At the HSE03 level, fcc zinc metal shows a computed E_gap of 0.00 eV. As measured, Zn (phase not stated) has a band gap of 0 eV (a metal, no gap).